Computed values

| formula | theory | ΔE_seg per defect [eV] | specific grain-boundary energy [J/m²] | excess volume per unit area [angstrom] |
|---|---|---|---|---|
| S-doped Cu Σ3(110) twist GB (dopant on the small-volume substitutional site) | PET-MAD (a learned potential) | -0.595 | 0.416 | 0.691 |